Computed values

HSE gives monoclinic CdMgCa₂Sr₂P₄ (Cm) (remark: doubtful: it includes the strain energy of another functional's geometry) an energy of mixing from SrCaMgP2 and SrCaCdP2 in the Cmc21 structure of 0.117 meV/atom.